Co(OH)2 [P-3m1] / hybrid DFT (HSE06) / average volume per atom 8.3 Å³ per atom
Be4 C1 Na2 P2 [I4/mmm] / DD-RSH-CAM / theoretical DD-RSH-CAM minimum direct gap minus fundamental gap 0.00 eV